Cd5HgSe3Te3 (space group Cm) was studied in PBEsol, where its calculated band gap equals 0.00 eV. Within r2SCAN, CoCu (space group P3m1) (ε_biax = +0.75% in the (0001) plane) is found to have a calculated band gap of 0.00 eV. Within GLLB-SC, CuInP2Se6 (space group P-31c) is found to have a calculated band gap of 1.06 eV. Within GFN1-xTB (tight binding), SnGe7Si4 (space group P3m1) (ε_biax = +3% in the (0001) plane) is found to have a calculated band gap of 0.00 eV. Within HSE06@PBE, 9R-BaGeO3 is found to have a calculated band gap of 3.67 eV. A nanosheet of SnSSe was studied in PBEsol (remark: doubtful: the gap is so narrow that the bands may be crossed or inverted), where its calculated band gap equals 0.12 eV. zinc-blende SiGe (-2.25% biaxial (001) strain at constant perpendicular cell length) was studied in GW (G0W0@PBE), where its calculated band gap equals 0.85 eV. In the lab, Si0.5Ge0.5 (alloy, amorphous) shows an optical gap of 1.45 eV (film, hydrogenated a-Si,Ge:H, about 50 at.% Ge, glow discharge, Tauc plot). Within LDA, RuCoNiSi6 (space group P3m1) (shear strain of +6.75% between the [0001] and [1-100] directions) is found to have a calculated band gap of 0.00 eV.